Computed values

* As dangling bond backed by one each of As, Ga and In, with a SH group added, near the interface of Al2O3 on As-terminated In0.5Ga0.5As(001), 0.9 Å into the In0.5Ga0.5As from interface 1, the upper As-terminated (001) face of In0.5Ga0.5As against Al2O3: r²SCAN (remark: one site in one model; the site was built around H, so may be tight; a lower structure may be missing; the passivant also bonds to other atoms; not checked against measurements) passivation reaction energy (negative if exothermic) exchanging atoms with orthorhombic S8 and H2 molecules (Fermi level at mid-gap of In0.5Ga0.5As) -0.64 eV, passivation reaction energy (negative if exothermic) from H2S, releasing 1/2 H2 (Fermi level at mid-gap of In0.5Ga0.5As) -0.36 eV